Computed values

DFT-PBEsol predicts that Zn at the bcc Mo Σ9 (114)[1-10] symmetric tilt GB (0.84 nm² per solute atom) (remark: only its sign in r2SCAN was checked against measurements) has a change in Griffith work of interfacial separation per solute atom (Rice-Wang, negative if embrittling), solute kept at the site where cleavage finds it of -0.99 eV.

DFT-r2SCAN predicts that Cu (fcc) sigma-3 (112)[1-10] symmetric tilt grain boundary containing H (0.63 nm² per solute atom) (remark: only its sign was checked against measurements) has a Rice-Wang ΔW$_{sep}$ per solute, most favorable free-surface site on either side of the fracture (< 0 embrittling) of -0.74 eV and a change in work of separation per area, solute in the most favourable surface site on either side of the fracture of -0.19 J/m².